benzotriazole adsorbed on TiN(111), with a full layer of O in the places of the next N, coverage 1.08 per nm², intact | vdW-DF2 (remark: an idealized termination; a bond of the surface opens) | shortest adsorbate–surface N–Ti distance 2.18 Å
SiH2(NMe2)2 adsorbed on bare anatase TiO2(101), coverage 0.86 per nm², intact | r2SCAN+rVV10 (remark: partly dissociated, with a bond stretched by over 18%) | shortest adsorbate–surface N–Ti distance 2.16 Å | shortest adsorbate–surface Si–O distance 1.67 Å | largest change in silicon-nitrogen bond length on adsorption 0.314 Å | largest change in carbon-nitrogen bond length on adsorption 0.035 Å | largest change in silicon-hydrogen bond length on adsorption -0.021 Å
adsorbed CH3NH2 on Si-terminated C54-TiSi2(111) | rev-vdW-DF2 | shortest N-Ti distance (adsorbate N, surface Ti) 2.38 Å | d(C–H) in the adsorbate 1.10 Å | d(C–N) in the adsorbate 1.48 Å | d(N–H) in the adsorbate 1.03 Å
N2 on unpassivated, bare Ti(0001), coverage 0.84 per nm², intact | RPBE (remark: the slab's magnetism is unchecked) | shortest adsorbate–surface N–Ti distance 1.96 Å
SiH3N(CH3)2/TiSi(210) (Si termination, lattice parameters b < c < a) | rev-vdW-DF2 | shortest N-Ti distance (adsorbate N, surface Ti) 2.18 Å | shortest Si-Ti distance (adsorbate Si, surface Ti) 2.69 Å | shortest Si(adsorbate)–Si(surface) bond length 2.87 Å | shortest H-Ti distance (adsorbate H, surface Ti) 1.81 Å | d(C–N) in the adsorbate 1.48 Å | d(N–Si) in the adsorbate 1.89 Å
NH3 adsorbed at the bare (100) facet of TiC, coverage 0.82 per nm², intact | rev-vdW-DF2 | shortest adsorbate–surface N–Ti distance 2.30 Å